the Ag-doped Σ3 (112)[1-10] symmetric tilt grain boundary of fcc Cu (solute coverage of 1.6 nm⁻²) was studied in PBEsol (remark: the same calculation in r2SCAN missed its lab check), where its most negative segregation energy among the sites, from the most stable site in bulk Cu (negative = attractive) equals -0.24 eV.